DFT results

Calculations on Zr5Ti7O24 (010) (space group Pc) with DFT (r2SCAN) yield a r²SCAN adsorption energy E_ads of molecularly adsorbed H2 of -0.20 eV. Calculations on InVO4-V (010) with DFT (r2SCAN) yield a r²SCAN adsorption energy E_ads of molecularly adsorbed H2 of -0.07 eV. Calculations on ErZn12 (101) (space group I4/mmm) with DFT (r2SCAN) yield a r²SCAN adsorption energy E_ads of molecularly adsorbed H2 of -0.26 eV. Calculations on Nd7DySe8 (100) (space group Fm-3m) with DFT (r2SCAN) yield a r²SCAN adsorption energy E_ads of molecularly adsorbed H2 of -0.15 eV. Calculations on Al3AsTe3 (010) (space group Cm) with DFT (r2SCAN) yield a r²SCAN adsorption energy E_ads of molecularly adsorbed H2 of -0.06 eV. With DFT (r2SCAN), we obtain for the (10-1) surface of Sc6SbS5 (space group C2/m) a r²SCAN adsorption energy E_ads of molecularly adsorbed H2 of -0.15 eV. Calculations on ZrSi2-type HfGe2 (021) with DFT (r2SCAN) yield a r²SCAN adsorption energy E_ads of molecularly adsorbed H2 of -0.09 eV. Calculations on Dy3Hg5Tl (10-10) (space group P63/mcm) with DFT (r2SCAN) yield a r²SCAN adsorption energy E_ads of molecularly adsorbed H2 of -0.24 eV. Calculations on Eu2ZnSn3 (10-14) (space group P63/mmc) with DFT (r2SCAN) yield a r²SCAN adsorption energy E_ads of molecularly adsorbed H2 of -0.14 eV. Calculations on TlHo3Te2 (103) (space group Immm) with DFT (r2SCAN) yield a r²SCAN adsorption energy E_ads of molecularly adsorbed H2 of -0.28 eV. With DFT (r2SCAN), we obtain for tetragonal LaVO4 (101) (space group I41/amd) a r²SCAN adsorption energy E_ads of molecularly adsorbed H2 of -0.10 eV. With DFT (r2SCAN), we obtain for TaMn2B4 (112) (space group Immm) a r²SCAN adsorption energy E_ads of molecularly adsorbed H2 of -0.45 eV. Calculations on monoclinic SrAl2O4 (10-1) with DFT (r2SCAN) yield a r²SCAN adsorption energy E_ads of molecularly adsorbed H2 of -0.12 eV. With DFT (r2SCAN), we obtain for orthorhombic YNiO3 perovskite (121) a r²SCAN adsorption energy E_ads of molecularly adsorbed H2 of -0.15 eV. With DFT (r2SCAN), we obtain for La3AgGeS7 (10-10) (space group P63) a r²SCAN adsorption energy E_ads of molecularly adsorbed H2 of -0.14 eV. With DFT (r2SCAN), we obtain for double perovskite Ba2ScNbO6 (100) (space group Fm-3m) a r²SCAN adsorption energy E_ads of molecularly adsorbed H2 of -0.13 eV. Calculations on the (001) surface of Fe7Ga (space group I4/mmm) with DFT (r2SCAN) yield a r²SCAN adsorption energy E_ads of molecularly adsorbed H2 of -0.07 eV. With DFT (r2SCAN), we obtain for LaMg3Ag2 (10-10) (space group P6/mmm) a r²SCAN adsorption energy E_ads of molecularly adsorbed H2 of -0.13 eV. With DFT (r2SCAN), we obtain for the (11-20) surface of ErBiO3 (space group R3c) a r²SCAN adsorption energy E_ads of molecularly adsorbed H2 of -0.20 eV. With DFT (r2SCAN), we obtain for palmierite-type Sr3V2O8 (10-11) a r²SCAN adsorption energy E_ads of molecularly adsorbed H2 of -0.09 eV. Calculations on triclinic Mn4Al11 (001) with DFT (r2SCAN) yield a r²SCAN adsorption energy E_ads of molecularly adsorbed H2 of -0.29 eV. Calculations on CuRuO4 (001) (space group Pnc2) with DFT (r2SCAN) yield a r²SCAN adsorption energy E_ads of molecularly adsorbed H2 of -0.07 eV. With DFT (r2SCAN), we obtain for perovskite CaTcO3 (121) a r²SCAN adsorption energy E_ads of molecularly adsorbed H2 of -0.29 eV. With DFT (r2SCAN), we obtain for LiZn2AlSe4 (102) (space group I-42m) a r²SCAN adsorption energy E_ads of molecularly adsorbed H2 of -0.09 eV. Calculations on the (102) surface of ZrCuSiAs-type LaZnAsO (space group P4/nmm) with DFT (r2SCAN) yield a r²SCAN adsorption energy E_ads of molecularly adsorbed H2 of -0.10 eV. With DFT (r2SCAN), we obtain for Li2Ca3Zn2P4 (001) (space group C2/m) a r²SCAN adsorption energy E_ads of molecularly adsorbed H2 of -0.08 eV. Calculations on Zr3Co4Ge4 (121) (space group Immm) with DFT (r2SCAN) yield a r²SCAN adsorption energy E_ads of molecularly adsorbed H2 of -0.46 eV. Calculations on the (100) surface of CuIn3As2Se2 (space group P-4m2) with DFT (r2SCAN) yield a r²SCAN adsorption energy E_ads of molecularly adsorbed H2 of -0.06 eV. With DFT (r2SCAN), we obtain for Ba2MgGe2O7 (101) (space group P-421m) a r²SCAN adsorption energy E_ads of molecularly adsorbed H2 of -0.17 eV. Calculations on the (112) surface of Li5Ni7O12 (space group P1) with DFT (r2SCAN) yield a r²SCAN adsorption energy E_ads of molecularly adsorbed H2 of -0.11 eV. Calculations on Li13Ni9O22 (10-1) (space group P-1) with DFT (r2SCAN) yield a r²SCAN adsorption energy E_ads of molecularly adsorbed H2 of -0.15 eV. Calculations on CaFe2O4-type BaLa2O4 (001) with DFT (r2SCAN) yield a r²SCAN adsorption energy E_ads of molecularly adsorbed H2 of -0.10 eV.